{"compound": "Mg10Zn3Ga3", "space_group": "P-62m", "method": "SCAN", "DOS within ~0.4 eV of EF [states/eV per atom]": 0.351}
{"compound": "S2Se4Sn2Ta", "space_group": "P3m1", "system": "neutral missing Ta atom, 36 atoms per supercell", "method": "LDA", "DOS within ~0.4 eV of EF [states/eV per atom]": 0.266}